Simulation summary

PBEsol gives TaSi<sub>2</sub>C<sub>2</sub>Sn (space group Imm2) a ρ of 7.251 g/cm3, a mean nearest-neighbour distance of 2.046 Å, a lattice parameter along the a axis of 3.004 Å, a unit cell dimension b of 3.050 Å, a unit-cell edge length c of 18.99 Å and an average of the 2 shortest interatomic distances from the Ta site of 2.681 Å.
PBEsol predicts that RuNa<sub>2</sub>O<sub>3</sub> (space group C2/m) has a ρ of 4.850 g/cm3, a mean nearest-neighbour distance of 2.103 Å, a lattice parameter along the a axis of 5.408 Å, a unit cell dimension b of 9.362 Å, a unit-cell edge length c of 5.589 Å and a lattice parameter β (conventional cell) of 109.3 degrees.